First-principles data

Si-C-H glass (40 at.% C and 11 at.% H, balance Si, ρ = 2.428 g/cm³)
functional: r2SCAN+rVV10
remark: a learned potential made the glass
Young's modulus: 190 GPa
mean bond length ⟨d⟩: 1.961 Å
E_form: 0.180 eV atom⁻¹
pressure (−Tr(σ)/3): -7.5 GPa

Si–C–N glass (32 at.% Si, 58 at.% C and 10 at.% N, ρ = 2.310 g/cm³)
functional: r2SCAN+rVV10
remark: a learned potential made the glass
Young's modulus: 178 GPa
average CN: 3.40
mean bond length ⟨d⟩: 1.750 Å
E_form: 0.284 eV atom⁻¹
pressure (−Tr(σ)/3): -3.6 GPa